Simulation summary

Within r2SCAN+rVV10, a sheet of WReS3Se (remark: doubtful) is found to have a vacuum work function of 4.2 eV.